DFT results

When the gas-phase reaction GeCl3(OCH2CF3) → GeCl3 + OCH2CF3 is calculated with PBE0-D3(BJ), the d(Ge-O) to the leaving ligand in the reactant is 1.751 Å, the total bond order to the leaving ligand (Wiberg-Mayer analysis) is 0.77, the inverse compliance constant of the breaking bond is 393 N/m, the total Bader charge of the departing ligand in the reactant complex is -0.61 e and the unrelaxed electronic dissociation energy is 354 kJ/mol.
When the gas-phase reaction Ge(NMe2)2(OiPr)2 → Ge(NMe2)2(OiPr) + OiPr is calculated with PBE0-D3(BJ), the d(Ge-O) to the leaving ligand in the reactant is 1.772 Å, the total bond order to the leaving ligand (Wiberg-Mayer analysis) is 0.74, the inverse compliance constant of the breaking bond is 365 N/m, the total Bader charge of the departing ligand in the reactant complex is -0.65 e and the unrelaxed electronic dissociation energy is 397 kJ/mol.
When the gas-phase reaction GeCl3(dmae) → GeCl3 + dmae (dmae: 2-dimethylaminoethoxo) is calculated with PBE0-D3(BJ), the d(Ge-O) to the leaving ligand in the reactant is 1.774 Å, the d(Ge-N) to the leaving ligand in the reactant is 2.324 Å, the total bond order to the leaving ligand (Wiberg-Mayer analysis) is 1.06, the total Bader charge of the departing ligand in the reactant complex is -0.45 e and the unrelaxed electronic dissociation energy is 412 kJ/mol.
We ran PBE0-D3(BJ) on the gas-phase reaction GeMe3(OCH2CF3) → GeMe3 + OCH2CF3 and found that its d(Ge-O) to the leaving ligand in the reactant is 1.811 Å, its total bond order to the leaving ligand (Wiberg-Mayer analysis) is 0.71, its inverse compliance constant of the breaking bond is 314 N/m, its total Bader charge of the departing ligand in the reactant complex is -0.70 e and its unrelaxed electronic dissociation energy is 408 kJ/mol.
We ran PBE0-D3(BJ) on the gas-phase reaction GeMe3(OSiH3) → GeMe3 + OSiH3 and found that its d(Ge-O) to the leaving ligand in the reactant is 1.794 Å, its total bond order to the leaving ligand (Wiberg-Mayer analysis) is 0.73, its inverse compliance constant of the breaking bond is 333 N/m, its total Bader charge of the departing ligand in the reactant complex is -0.70 e and its unrelaxed electronic dissociation energy is 470 kJ/mol.
We ran PBE0-D3(BJ) on the gas-phase reaction GeCl3(OSiH3) → GeCl3 + OSiH3 and found that its d(Ge-O) to the leaving ligand in the reactant is 1.728 Å, its total bond order to the leaving ligand (Wiberg-Mayer analysis) is 0.80, its inverse compliance constant of the breaking bond is 439 N/m, its total Bader charge of the departing ligand in the reactant complex is -0.61 e and its unrelaxed electronic dissociation energy is 415 kJ/mol.
When the gas-phase reaction GeF3(OH) → GeF3 + OH is calculated with PBE0-D3(BJ), the d(Ge-O) to the leaving ligand in the reactant is 1.723 Å, the total bond order to the leaving ligand (Wiberg-Mayer analysis) is 0.87, the inverse compliance constant of the breaking bond is 477 N/m, the total Bader charge of the departing ligand in the reactant complex is -0.58 e and the unrelaxed electronic dissociation energy is 430 kJ/mol.